With PBE+D3(BJ), we obtain for Sn₂CGe [P4̄m2, No. 115] an E_f of 0.7 eV atom⁻¹. Calculations on LiRh₂As [Fm3̄m, No. 225] (at 12 GPa) with optB88-vdW yield a lowest zone-centre optic mode frequency (negative when imaginary) of 183.7 cm-1. Calculations on KAlTe₂ [I4/mcm, No. 140] (+1% biaxial strain in the (001) plane) with PBE0 yield a calculated E_g^dir of 3.152 eV. With PET-OMat-S (machine-learned potential), we obtain for Ti₂MnCo [P4/mmm, No. 123] a V/N of 13 Å³ per atom.